Calculated properties

FSSm (space group #129), pressure: 12 GPa
functional: mTASK
DOS within ~0.2 eV of EF: 0.907 states/eV per atom
spin polarisation of the electronic states near the Fermi level: 99.96 %
maximum local spin moment: 5.073 Bohr magnetons

WPd2NiGe2 (space group P-4m2), at 6 GPa
functional: MGGAC
DOS within ~0.2 eV of EF: 0.947 states/eV per atom

Heusler Co2MnSn
functional: BLYP
DOS within ~0.2 eV of EF: 0.305 states/eV per atom
Fermi-surface average of vF: 5.683 10⁵ m/s
spin polarisation of the electronic states near the Fermi level: 85.81 %
maximum local spin moment: 3.107 Bohr magnetons
expt.: ordered moment = 4 μB (L2_1, for Mn)

HfCo6Sn (space group P4/mmm)
functional: mBEEF
DOS within ~0.2 eV of EF: 0.694 states/eV per atom
spin polarisation of the electronic states near the Fermi level: -21.42 %
maximum local spin moment: 1.618 Bohr magnetons

isoferroplatinum (FePt3), +1.6% (001) biaxial strain, out-of-plane dimension fixed
functional: DFT (LDA)
remark: not the ground state
DOS within ~0.2 eV of EF: 1.295 states/eV per atom
Fermi-surface average of vF: 2.899 10⁵ m/s
spin polarisation of the electronic states near the Fermi level: -41.65 %
maximum local spin moment: 3.053 Bohr magnetons
atomic orbital magnetic moment (most magnetic element): 0.115 Bohr magnetons
energy difference ΔE with respect to the unstrained lattice: 12.05 meV per atom
expt.: unstrained FePt3 (Cu3Au type, Pm-3m): ordered moment = 3.3 μB (for Fe, 0 K, saturation moment)

LaSc3As4 (space group Cmmm)
functional: TM
DOS within ~0.2 eV of EF: 0.129 states/eV per atom

ditungsten carbide (space group #162)
functional: TM
DOS within ~0.2 eV of EF: 0.554 states/eV per atom

C3Y4 (space group #166), pressure: 4 GPa
functional: DFT-PBEsol
DOS within ~0.2 eV of EF: 0.579 states/eV per atom